Simulation summary

Crystal	Case	Functional	Remark	Adsorption energy of the unreacted molecule (negative = exothermic) [eV]	Energy of reaction between the separated reactants and the separated products [eV]	Final-state energy before desorption, relative to the separated reactants [eV]	Energy change on desorption of the gaseous product [eV]
Si(111), with one H on each top Si atom	etch step (*Si)SiH2(OH) + HF(g) → *SiH + SiH2F(OH)(g) (HF breaking the last Si-Si back bond), 1.15 nm² cell	HSE06-D3(BJ)//r²SCAN+rVV10	not checked against measurements	-0.40	-1.01	-1.26	0.25